Computed values

[SevenNet-0 (machine-learned potential)] Au1 Nb1 Ti2 (space group Fm-3m): lowest optical phonon frequency at Γ (imaginary shown as negative) = 103.1 1/cm
[DFT-r2SCAN] Rh2Ni3 (space group Immm), -1% biaxial strain in the (100) plane: lowest optical phonon frequency at Γ (imaginary shown as negative) = 108.3 1/cm
[DFT-PBEsol] C1 N2 Nb3 Ti1 (space group Immm): lowest optical phonon frequency at Γ (imaginary shown as negative) = 151.4 1/cm, EPC constant λ = 0.623, conduction-electron mean free path at 300 K = 3.427 nm
[DFT-PBEsol] Cd1 Hg4 Mg2 Se7 (space group R3m): lowest optical phonon frequency at Γ (imaginary shown as negative) = 14.73 1/cm